HSE06 run on BaAu2O2 in I4_1/amd, tetragonal finished: CBM effective mass = 0.34 mₑ
r2SCAN run on AgScS2 in P3m1, trigonal finished: CBM effective mass = 0.92 mₑ
r2SCAN run on Sr2PdPtO6 in P312 (remark: doubtful) finished: CBM effective mass = 1.68 mₑ
GLLB-SC run on MgGa2GeN4 in I-42m, tetragonal finished: CBM effective mass = 0.22 mₑ
PBEsol run on MnGa2SO3 in P1, triclinic (remark: not the ground state) finished: CBM effective mass = 0.24 mₑ
r2SCAN run on AlGa3O4 in C2 finished: CBM effective mass = 0.34 mₑ
LDA run on Rb2Cu2OSe in Amm2, orthorhombic finished: CBM effective mass = 0.42 mₑ
r2SCAN run on ordered KGaSTe0.5Se0.5 in Pm, monoclinic finished: CBM effective mass = 0.32 mₑ
r2SCAN run on La2LuScO6 in P-6m2, hexagonal finished: CBM effective mass = 0.55 mₑ
PBEsol run on rock-salt BaTe in Fm-3m, at 1 GPa finished: CBM effective mass = 0.33 mₑ
r²SCAN+D3(BJ) run on BiP3S6 in P2_1/m, monoclinic finished: CBM effective mass = 0.38 mₑ
PBEsol run on LiBiSSe in R3m, rhombohedral finished: CBM effective mass = 0.21 mₑ
BLYP run on GeZr2O6 in Cm, monoclinic finished: CBM effective mass = 0.73 mₑ
HSE06 run on K2SnCd2Te4 in C2/m, monoclinic (remark: doubtful) finished: CBM effective mass = 0.29 mₑ
r2SCAN run on Ac2SH4 in R-3m, rhombohedral (remark: doubtful) finished: CBM effective mass = 0.70 mₑ
PBEsol run on RbIrS2 in R3m, rhombohedral finished: CBM effective mass = 0.42 mₑ
HSE06 run on YScF6 in Fm-3m, cubic (remark: doubtful) finished: CBM effective mass = 1.80 mₑ
PBEsol run on Sc5GaN6 in P2/m, monoclinic (remark: doubtful: the gap is so narrow that the bands may be inverted) finished: CBM effective mass = 0.20 mₑ
sX-LDA run on LiCuGa2Se4 in I-42m, tetragonal finished: CBM effective mass = 0.16 mₑ
v2-sregTM run on Mg2NBr in R3m, rhombohedral finished: CBM effective mass = 0.21 mₑ
LDA run on ordered BeS0.5Se0.5 in I-42d, tetragonal (remark: doubtful) finished: CBM effective mass = 0.34 mₑ
HSE06 run on GaSbNAs in Pmn2_1, orthorhombic finished: CBM effective mass = 0.26 mₑ
OFR2 run on Sc4InN5 in Immm finished: CBM effective mass = 0.31 mₑ
LDA run on InAl4As4Sb in R3m finished: CBM effective mass = 0.08 mₑ
optPBE-vdW run on AlSnTe3 in P-31m, trigonal finished: CBM effective mass = 0.08 mₑ
r2SCAN run on AgAlTe2O8 in C2/m finished: CBM effective mass = 0.40 mₑ
PBEsol run on Mg2Bi2AsP in C2 (remark: doubtful: the gap is so narrow that the bands may be inverted) finished: CBM effective mass = 0.09 mₑ
PBEsol run on CdIn4P4Se in R3m, rhombohedral finished: CBM effective mass = 0.04 mₑ
r2SCAN run on MgMoTeO6 in P312, trigonal (remark: doubtful) finished: CBM effective mass = 1.69 mₑ
r2SCAN run on Rb2Li2PtO4 in C2/m, monoclinic finished: CBM effective mass = 3.13 mₑ
r2SCAN run on TiSi5C6 in R3 finished: CBM effective mass = 0.66 mₑ
r2SCAN run on AuIrSe2 in R-3m, rhombohedral finished: CBM effective mass = 0.30 mₑ